{"formula": "cubic Laves phase Pt2Pu", "xc": "WC", "electronic DOS in a window of about ±0.4 eV centered on the Fermi energy [states/eV per atom]": 2.228, "spin polarisation near the Fermi level [%]": 79.48, "largest local magnetic moment (spin contribution) [μB]": 4.916}
{"formula": "C4Nb3W", "sg": "R-3m, #166", "case": "Mo_W, on 1 of 4 sublattice sites", "xc": "DFT-PBEsol", "electronic DOS in a window of about ±0.4 eV centered on the Fermi energy [states/eV per atom]": 0.378}
{"formula": "CuIn4MnSe8", "sg": "R3m, #160", "xc": "DFT (r2SCAN)", "electronic DOS in a window of about ±0.4 eV centered on the Fermi energy [states/eV per atom]": 0.189, "spin polarisation near the Fermi level [%]": 75.81, "largest local magnetic moment (spin contribution) [μB]": 4.205}
{"formula": "Co2Fe4NiPt", "sg": "P4/mmm, #123", "case": "neutral H_i, 32-atom supercell", "xc": "DFT-PBEsol", "electronic DOS in a window of about ±0.4 eV centered on the Fermi energy [states/eV per atom]": 1.133, "spin polarisation near the Fermi level [%]": -24.17, "total spin magnetic moment of the cell [μB]": 56.93, "largest local magnetic moment (spin contribution) [μB]": 2.633}
{"formula": "AlGe2MgY", "sg": "P3m1, #156", "xc": "WC", "electronic DOS in a window of about ±0.4 eV centered on the Fermi energy [states/eV per atom]": 0.171}
{"formula": "AlFe9Si6", "sg": "C2/m, #12", "case": "pair in the far arrangement", "xc": "r2SCAN+rVV10", "electronic DOS in a window of about ±0.4 eV centered on the Fermi energy [states/eV per atom]": 0.559, "spin polarisation near the Fermi level [%]": -48.01, "largest local magnetic moment (spin contribution) [μB]": 2.257}
{"formula": "AgPd2Te4", "sg": "Fd-3m, #227", "xc": "r2SCAN+SOC", "electronic DOS in a window of about ±0.4 eV centered on the Fermi energy [states/eV per atom]": 0.569}
{"formula": "Ag2Ca3Zn7", "sg": "C2/m, #12", "case": "neutral Ca_Ag, 36-atom supercell", "xc": "DFT (r2SCAN)", "electronic DOS in a window of about ±0.4 eV centered on the Fermi energy [states/eV per atom]": 0.427}
{"formula": "BaIrO4Sr", "sg": "Cmcm, #63", "xc": "DFT-PBEsol", "electronic DOS in a window of about ±0.4 eV centered on the Fermi energy [states/eV per atom]": 0.455}
{"formula": "CGaTi2 MAX phase", "sg": "P6_3/mmc, #194", "case": "substitutional vanadium impurity at the gallium site, on 1 of 8 sublattice sites", "xc": "HSEsol", "electronic DOS in a window of about ±0.4 eV centered on the Fermi energy [states/eV per atom]": 0.348, "spin polarisation near the Fermi level [%]": 3.54, "total spin magnetic moment of the cell [μB]": 2.997, "largest local magnetic moment (spin contribution) [μB]": 2.452}
{"formula": "GaHfV", "sg": "Imma, #74", "case": "W_V, on 1 of 12 sublattice sites", "xc": "DFT-PBEsol", "remark": "doubtful: it relaxed to a cell whose proportions differ from the given one's by over 8%", "electronic DOS in a window of about ±0.4 eV centered on the Fermi energy [states/eV per atom]": 0.883}
{"formula": "ScMnFeB2", "sg": "I-4m2", "case": "Cl substituting for B, 10% Cl", "xc": "hybrid DFT (HSE06)", "electronic DOS in a window of about ±0.4 eV centered on the Fermi energy [states/eV per atom]": 0.277, "spin polarisation near the Fermi level [%]": 13.67, "total spin magnetic moment of the cell [μB]": 20.27, "largest local magnetic moment (spin contribution) [μB]": 2.879}
{"formula": "A15 Mo3Al", "sg": "Pm-3n", "case": "Ru substituting for Mo, 1 in 24", "xc": "hybrid DFT (HSE06)", "electronic DOS in a window of about ±0.4 eV centered on the Fermi energy [states/eV per atom]": 0.397}
{"formula": "Ca3Ni7Pt2", "sg": "R-3m, #166", "case": "neutral V_Ni (7-fold site), 36-atom supercell", "xc": "DFT (r2SCAN)", "electronic DOS in a window of about ±0.4 eV centered on the Fermi energy [states/eV per atom]": 0.798, "spin polarisation near the Fermi level [%]": -41.41, "total spin magnetic moment of the cell [μB]": 8.303, "largest local magnetic moment (spin contribution) [μB]": 0.491}
{"formula": "Zr8Al2C3N3", "sg": "P-3m1", "case": "neutral Al vacancy, 48-atom cell", "xc": "r2SCAN+rVV10+SOC", "electronic DOS in a window of about ±0.4 eV centered on the Fermi energy [states/eV per atom]": 0.331}
{"formula": "Mo3S4Se4Sn", "sg": "P3m1, #156", "case": "P_S (site 2 of 4), on 1 of 12 sublattice sites", "xc": "DFT (r2SCAN)", "electronic DOS in a window of about ±0.4 eV centered on the Fermi energy [states/eV per atom]": 0.189}
{"formula": "SeTa2", "case": "2D slab", "xc": "mBEEF", "electronic DOS in a window of about ±0.4 eV centered on the Fermi energy [states/eV per atom]": 0.592}
{"formula": "Si6TaTi2", "sg": "C222, #21", "case": "Hf_Ta, on 1 of 4 sublattice sites", "xc": "r2SCAN+SOC", "electronic DOS in a window of about ±0.4 eV centered on the Fermi energy [states/eV per atom]": 0.316}
{"formula": "C54-Si2Ti", "case": "Li_Ti, 8.33% Li doping", "xc": "HSE12", "electronic DOS in a window of about ±0.4 eV centered on the Fermi energy [states/eV per atom]": 0.268}
{"formula": "MnV3", "sg": "Pm-3n, #223", "xc": "DFT-PBEsol", "electronic DOS in a window of about ±0.4 eV centered on the Fermi energy [states/eV per atom]": 1.103}
{"formula": "In2MnTi6", "sg": "P-62m, #189", "case": "Hg_In, on 1 of 6 sublattice sites", "xc": "DFT (LDA)", "electronic DOS in a window of about ±0.4 eV centered on the Fermi energy [states/eV per atom]": 1.254}
{"formula": "Fe2MoNbTi2", "sg": "C2/m, #12", "xc": "DFT-PBEsol", "electronic DOS in a window of about ±0.4 eV centered on the Fermi energy [states/eV per atom]": 1.053}
{"formula": "Y8GaP3Se4", "sg": "R-3m", "case": "neutral Se-on-P antisite, 32-atom cell", "xc": "rev-vdW-DF2", "electronic DOS in a window of about ±0.4 eV centered on the Fermi energy [states/eV per atom]": 0.325}
{"formula": "CaHf2Ni9", "sg": "C2/m, #12", "case": "Fe_Ni (site 2 of 3), on 1 of 27 sublattice sites", "xc": "HSE12", "remark": "doubtful: the run may have ended in a false, metastable or unconverged electronic or spin state", "electronic DOS in a window of about ±0.4 eV centered on the Fermi energy [states/eV per atom]": 0.319, "spin polarisation near the Fermi level [%]": 4.02, "total spin magnetic moment of the cell [μB]": 15.97, "largest local magnetic moment (spin contribution) [μB]": 3.276}